Calculations on Cl₉Cs₃Sc₂ (No. 167) with r²SCAN+rVV10 yield a phonon cutoff frequency of 384 1/cm, a maximum longitudinal phonon frequency at the Gamma point of 384 1/cm, a centroid of the phonon DOS of 147 1/cm, an equivalent Debye temperature for the first phonon frequency moment of 281 K, a maximum phonon gap of 33 1/cm and a zero-point vibrational energy (ZPVE) of 27.3 meV atom⁻¹.